Simulation summary

optB86b-vdW predicts that 2L PtS2 with antiparallel AbC-AcB stacking order (under a vertical pressure of 1 GPa, sites lettered from the bottom, anions in capitals) (remark: not checked against measurements) has a VBM energy with the top-side vacuum level set to zero of -5.852 eV and a conduction band minimum relative to the top vacuum level of -4.860 eV.